First-principles data

Q: What does r²SCAN with semicore states give for an O atom (bonded to 3 In at 2.10 to 2.18 Å) in amorphous InGaZnO_x (In/Ga/Zn molar ratio 10/1/1) (no defects, quench #6) (remark: such values missed their lab check; a learned potential made the glass)?
A: The nuclear quadrupole coupling constant C_Q of ¹⁷O is 2.41 MHz.

Task: estimate the r²SCAN with semicore states result for an O atom (bonded to 4 In at 2.06 to 2.59 Å) in In₂O₃ in the amorphous state (no defects, quench #5) (remark: such values missed their lab check; a learned potential made the glass).
Answer: nuclear quadrupole coupling constant C_Q of ¹⁷O -2.35 MHz

Q: What does LAK on r²SCAN geometries give for an O atom (bonded to 2 In and 2 Ga; 3.32 Å from the defect) at an O vacancy (charge +2; the missing O was bonded to 2 In and 2 Ga; nearest metals In at 1.8 Å, Ga at 2.1 Å, In at 2.2 Å, Ga at 2.6 Å and Ga at 3.4 Å) in amorphous In-Ga oxide (In:Ga = 2:1) (remark: such values missed their lab check; a learned potential made the glass; includes a lasting rearrangement of the glass)?
A: The nuclear quadrupole coupling constant C_Q of ¹⁷O is 1.37 MHz.

Q: What does r2SCAN give for an O atom (bonded to 1 In, 2 Ga and 1 Zn; to 2 Ga and 1 Zn without the defect; 2.39 Å from the defect) at an O vacancy with one H 2.6 Å away (charge -1; as H on metal; the missing O was bonded to 1 In and 2 Ga; the metals nearest to the vacant site are Ga at 1.4 Å, In at 1.9 Å, Ga at 2.1 Å, Zn at 3.1 Å and Ga at 3.4 Å) in amorphous InGaZnO_x (In/Ga/Zn molar ratio 1/4/1) (remark: such values missed their lab check; a learned potential made the glass; metals trap two of the electrons, and in HSE06 such forms are almost never as stable as charge +1)?
A: The nuclear quadrupole coupling constant C_Q of ¹⁷O is -3.99 MHz and the quadrupolar asymmetry is 0.21.

Task: estimate the LAK on r²SCAN geometries result for an O atom (bonded to 3 Ga; 3.60 Å from the defect) at an O vacancy with one H 4.0 Å away (charge +1; as H on metal; the missing O was bonded to 3 Ga; the metals nearest to the vacant site are Ga at 1.7 Å, Ga at 2.1 Å, Ga at 2.4 Å, Ga at 3.0 Å and Ga at 3.4 Å) in amorphous Ga-Zn mixed oxide with a molar Ga-to-Zn ratio of 5:1 (remark: such values missed their lab check; a learned potential made the glass; includes a lasting rearrangement of the glass).
Answer: nuclear quadrupole coupling constant C_Q of ¹⁷O 5.18 MHz

Q: What does LAK on r²SCAN geometries give for an O atom (bonded to 3 In; to 3 In and 1 Zn without the defect; 3.94 Å from the defect) at an O vacancy (charge +2; the missing O was bonded to 3 In and 1 Zn; nearest metals Zn at 2.1 Å, In at 2.4 Å, In at 2.5 Å, In at 3.0 Å and Zn at 3.7 Å) in amorphous In-Zn oxide (In:Zn = 2:1) (remark: such values missed their lab check; a learned potential made the glass; includes a lasting rearrangement of the glass)?
A: The nuclear quadrupole coupling constant C_Q of ¹⁷O is 4.06 MHz.

Q: What does HSE06 on r²SCAN geometries give for an O atom (bonded to 1 Ga and 2 Zn; to 1 Ga and 3 Zn without the defect; 2.70 Å from the defect) at an O vacancy holding one H (charge +1; as H on metal; the missing O was bonded to 2 Ga and 2 Zn; nearest metals Ga at 1.8 Å, Ga at 1.9 Å, Zn at 2.5 Å, Zn at 2.7 Å and Zn at 3.3 Å) in amorphous InGaZnO_x (In/Ga/Zn molar ratio 1/1/4) (remark: such values missed their lab check; a learned potential made the glass; includes a lasting rearrangement of the glass)?
A: The nuclear quadrupole coupling constant C_Q of ¹⁷O is 4.69 MHz.

Q: What does LAK on r²SCAN geometries give for an O atom (bonded to 1 In and 2 Ga at 1.84 to 2.41 Å) in amorphous InGaZnO_x (In/Ga/Zn molar ratio 1/2/1) (no defects, quench #5) (remark: such values missed their lab check; a learned potential made the glass)?
A: The nuclear quadrupole coupling constant C_Q of ¹⁷O is 5.19 MHz.

Q: What does r2SCAN give for an O atom (bonded to 2 In and 2 Zn; 2.95 Å from the defect) at an O vacancy holding one H (charge +1; as H on metal; the missing O was bonded to 2 In and 2 Zn; nearest metals Zn at 2.0 Å, Zn at 2.0 Å, In at 2.2 Å, In at 2.9 Å and Zn at 3.2 Å) in amorphous In-Zn mixed oxide with a molar In-to-Zn ratio of 1:5 (remark: such values missed their lab check; a learned potential made the glass; the sign means little, as η is near 1)?
A: The nuclear quadrupole coupling constant C_Q of ¹⁷O is -2.48 MHz and the quadrupolar asymmetry is 0.94.

Task: estimate the LAK on r²SCAN geometries result for an O atom (bonded to 1 In and 2 Ga; 1.96 Å from the defect) at interstitial H (charge +1; as a hydroxyl; nearest metals In at 2.5 Å, In at 2.6 Å, In at 2.7 Å, Ga at 2.8 Å and Ga at 2.8 Å) in amorphous In-Ga oxide (In:Ga = 1:1) (remark: such values missed their lab check; a learned potential made the glass; includes a lasting rearrangement of the glass).
Answer: nuclear quadrupole coupling constant C_Q of ¹⁷O 4.17 MHz

Q: What does r2SCAN give for an O atom (bonded to 1 Ga and 2 Zn; 3.11 Å from the defect) at interstitial H (charge -1; as H on metal; nearest metals Zn at 1.7 Å, Zn at 1.8 Å, Zn at 1.9 Å, Zn at 2.6 Å and Zn at 3.3 Å) in amorphous Ga-Zn oxide (Ga:Zn = 1:2) (remark: such values missed their lab check; a learned potential made the glass; usually not the lowest form at this charge)?
A: The nuclear quadrupole coupling constant C_Q of ¹⁷O is -4.92 MHz and the quadrupolar asymmetry is 0.81.

Q: What does LAK on r²SCAN geometries give for an O atom (bonded to 3 Ga; 3.59 Å from the defect) at an O vacancy holding two H (charge 0; as two H on metals; the missing O was bonded to 2 In and 2 Ga; nearest metals Ga at 2.2 Å, In at 2.3 Å, In at 2.4 Å, Ga at 2.5 Å and In at 3.4 Å) in amorphous InGaZnO_x (In/Ga/Zn molar ratio 2/3/1) (remark: such values missed their lab check; a learned potential made the glass)?
A: The nuclear quadrupole coupling constant C_Q of ¹⁷O is 4.28 MHz.

Q: What does r²SCAN with semicore states give for an O atom (bonded to 4 Zn at 1.92 to 2.03 Å) in amorphous Ga-Zn oxide (Ga:Zn = 1:1) (defect-free, quenched sample 3) (remark: such values missed their lab check; a learned potential made the glass)?
A: The nuclear quadrupole coupling constant C_Q of ¹⁷O is -2.66 MHz.

Task: estimate the r2SCAN result for an O atom (bonded to 1 In and 3 Zn; 2.95 Å from the defect) at an O vacancy (charge +2; the missing O was bonded to 2 In and 1 Zn; nearest metals In at 2.4 Å, In at 2.4 Å, Zn at 2.7 Å, Zn at 3.0 Å and Zn at 3.4 Å) in amorphous In-Zn mixed oxide with a molar In-to-Zn ratio of 1:3 (remark: such values missed their lab check; a learned potential made the glass).
Answer: nuclear quadrupole coupling constant C_Q of ¹⁷O -3.59 MHz and quadrupolar asymmetry 0.52

Task: estimate the LAK on r²SCAN geometries result for an O atom (bonded to 3 Zn; 3.77 Å from the defect) at interstitial H (charge -1; as H on metal; nearest metals Zn at 1.6 Å, Ga at 1.8 Å, Ga at 2.9 Å, Zn at 3.1 Å and Zn at 3.2 Å) in amorphous Ga-Zn mixed oxide with a molar Ga-to-Zn ratio of 2:1 (remark: such values missed their lab check; a learned potential made the glass; usually not the lowest form at this charge).
Answer: nuclear quadrupole coupling constant C_Q of ¹⁷O 5.11 MHz

Task: estimate the r2SCAN result for an O atom (bonded to 1 In and 2 Ga; 3.13 Å from the defect) at interstitial H (charge -1; as a hydroxyl; nearest metals Ga at 2.5 Å, Ga at 2.6 Å, In at 2.6 Å, Ga at 2.8 Å and In at 2.8 Å) in amorphous In-Ga mixed oxide with a molar In-to-Ga ratio of 1:2 (remark: such values missed their lab check; a learned potential made the glass; metals trap two of the electrons, and in HSE06 such forms are almost never as stable as charge +1; includes a lasting rearrangement of the glass).
Answer: nuclear quadrupole coupling constant C_Q of ¹⁷O 4.58 MHz and quadrupolar asymmetry 0.48

Q: What does LAK on r²SCAN geometries give for an O atom (bonded to 1 In and 2 Ga; 2.78 Å from the defect) at an O vacancy (charge +2; the missing O was bonded to 3 Ga; nearest metals Ga at 1.4 Å, Ga at 2.2 Å, Ga at 2.4 Å, Ga at 3.4 Å and Ga at 3.5 Å) in amorphous In-Ga mixed oxide with a molar In-to-Ga ratio of 1:5 (remark: such values missed their lab check; a learned potential made the glass; the structure isn't a minimum in HSE06; includes a lasting rearrangement of the glass)?
A: The nuclear quadrupole coupling constant C_Q of ¹⁷O is -5.09 MHz.

Task: estimate the LAK on r²SCAN geometries result for an O atom (bonded to 2 In and 2 Zn; 3.58 Å from the defect) at interstitial H (charge -1; as H on metal; nearest metals Zn at 1.6 Å, In at 1.8 Å, Zn at 2.4 Å, Zn at 2.9 Å and Zn at 3.1 Å) in amorphous In-Zn mixed oxide with a molar In-to-Zn ratio of 1:2 (remark: such values missed their lab check; a learned potential made the glass; usually not the lowest form at this charge).
Answer: nuclear quadrupole coupling constant C_Q of ¹⁷O -3.09 MHz

Task: estimate the HSE06 on r²SCAN geometries result for an O atom (bonded to 1 Ga and 2 Zn; to 2 Ga and 1 Zn without the defect; 1.93 Å from the defect) at an O vacancy (charge +2; the missing O was bonded to 1 Ga and 3 Zn; nearest metals Zn at 2.2 Å, Ga at 2.3 Å, Zn at 2.5 Å, Zn at 2.6 Å and Ga at 3.1 Å) in amorphous InGaZnO_x (In/Ga/Zn molar ratio 1/3/6) (remark: such values missed their lab check; a learned potential made the glass; includes a lasting rearrangement of the glass).
Answer: nuclear quadrupole coupling constant C_Q of ¹⁷O -5.05 MHz

Task: estimate the HSE06 on r²SCAN geometries result for an O atom (bonded to 1 In, 1 Ga and 2 Zn; 3.57 Å from the defect) at an O vacancy holding one H (charge -1; as H on metal; the missing O was bonded to 2 Ga and 1 Zn; nearest metals Ga at 1.6 Å, Zn at 1.7 Å, Ga at 1.9 Å, Ga at 2.9 Å and Zn at 3.4 Å) in amorphous In-Ga-Zn oxide (In:Ga:Zn = 1:3:2) (remark: such values missed their lab check; a learned potential made the glass; it may ionize in a larger cell; metals trap two of the electrons, and in HSE06 such forms are almost never as stable as charge +1).
Answer: nuclear quadrupole coupling constant C_Q of ¹⁷O 3.19 MHz

Task: estimate the r2SCAN result for an O atom (bonded to 3 In and 1 Zn; 3.96 Å from the defect) at interstitial H (charge -1; as a hydroxyl; nearest metals Ga at 2.3 Å, Zn at 2.6 Å, In at 2.7 Å, Ga at 2.7 Å and Ga at 3.0 Å) in amorphous InGaZnO_x (In/Ga/Zn molar ratio 3/2/1) (remark: such values missed their lab check; a learned potential made the glass; it may ionize in a larger cell; metals trap two of the electrons, and in HSE06 such forms are almost never as stable as charge +1; the sign means little, as η is near 1).
Answer: nuclear quadrupole coupling constant C_Q of ¹⁷O 2.46 MHz and quadrupolar asymmetry 0.93

Task: estimate the LAK on r²SCAN geometries result for an O atom (bonded to 3 In and 1 Zn; 2.93 Å from the defect) at an O vacancy (charge +2; the missing O was bonded to 3 In; nearest metals In at 2.3 Å, In at 2.4 Å, In at 2.5 Å, Zn at 3.2 Å and In at 3.4 Å) in amorphous InGaZnO_x (In/Ga/Zn molar ratio 2/1/2) (remark: such values missed their lab check; a learned potential made the glass; includes a lasting rearrangement of the glass; the sign means little, as η is near 1).
Answer: nuclear quadrupole coupling constant C_Q of ¹⁷O -2.12 MHz

Task: estimate the LAK on r²SCAN geometries result for an O atom (bonded to 4 In; 3.64 Å from the defect) at an O vacancy (charge +2; the missing O was bonded to 2 In and 2 Zn; nearest metals In at 2.0 Å, In at 2.2 Å, Zn at 2.6 Å, Zn at 2.9 Å and Zn at 3.1 Å) in amorphous In-Ga-Zn oxide (In:Ga:Zn = 3:1:1) (remark: such values missed their lab check; a learned potential made the glass; includes a lasting rearrangement of the glass).
Answer: nuclear quadrupole coupling constant C_Q of ¹⁷O -2.65 MHz

Task: estimate the r²SCAN with semicore states result for an O atom (bonded to 2 In and 2 Zn at 1.97 to 2.20 Å) in amorphous In-Zn mixed oxide with a molar In-to-Zn ratio of 1:1 (no defects, quench #7) (remark: such values missed their lab check; a learned potential made the glass).
Answer: nuclear quadrupole coupling constant C_Q of ¹⁷O -2.10 MHz

Q: What does HSE06 on r²SCAN geometries give for an O atom (bonded to 1 In and 3 Zn; 3.78 Å from the defect) at an O vacancy holding one H (charge +1; as H on metal; the missing O was bonded to 4 Zn; nearest metals Zn at 1.9 Å, Zn at 1.9 Å, Zn at 1.9 Å, Zn at 2.2 Å and Ga at 3.4 Å) in amorphous In-Ga-Zn oxide (In:Ga:Zn = 5:1:6) (remark: such values missed their lab check; a learned potential made the glass)?
A: The nuclear quadrupole coupling constant C_Q of ¹⁷O is -2.85 MHz.

Task: estimate the r²SCAN with semicore states result for an O atom (bonded to 3 Ga at 1.82 to 1.93 Å) (the higher in coupling of 2 such) in Ga₂O₃ in the amorphous state (no defects, quench #8) (remark: such values missed their lab check; a learned potential made the glass).
Answer: nuclear quadrupole coupling constant C_Q of ¹⁷O 5.93 MHz